Computed values

| Crystal | Space group | Case | Functional | Remark | Smallest-magnitude principal value of the ²⁷Al hyperfine tensor [MHz] | ²⁷Al principal hyperfine constant Aii (middle in magnitude) [MHz] | ²⁷Al principal hyperfine constant Aii (largest in magnitude) [MHz] |
|---|---|---|---|---|---|---|---|
| wurtzite AlN | P63mc | interstitial N, charge +2, spin 1/2, about C1 symmetry, nucleus: Al with 4 N at 1.82 to 1.93 Å, 1.93 Å from the atom with the most spin | HSE06 | the isotropic part lacks core polarization | 2.49 | 3.01 | 12.1 |